{"formula": "non-crystalline SiBCN with 8 atom % H (represented by Si28B24N54C8H10)", "case": "reaction Si-N + H2 → Si-H + H-N of one molecule with one Si-N bond, at one 1.74 Å bond picked as typical, with the attacked Si bonded to 4 N, and the leaving N to 1 B and 2 Si at angles of 116° and 121° to the bond, with the molecule beside it, before it reacts", "xc": "r2SCAN+rVV10", "remark": "the glass is a bond-switching model; other bonds change too", "Bader charge on the attacked Si atom [e]": 3.11, "net Bader charge on the departing N [e]": -2.31, "Bader charge on the attacking H atom of the molecule [e]": -0.07, "QTAIM charge of the transferred H atom [e]": 0.05}
{"formula": "reaction Ir(Cp)* + H* → Ir* + CpH* on Si-terminated IrSi(011) (axes b < a < c)", "xc": "harmonic transition-state theory on rev-vdW-DF2", "remark": "this method missed its lab check on barriers; only an estimate, as no saddle converged", "lg(k_f/s⁻¹) at 200 °C, site-normalised, unit coverages": -13.6, "lg(k_f/s⁻¹) at 300 °C, site-normalised, unit coverages": -9.2, "lg(k_f/s⁻¹) at 400 °C, site-normalised, unit coverages": -6.1, "log10 k_b (s⁻¹ per site, unit coverages) at 300 °C": 1.3}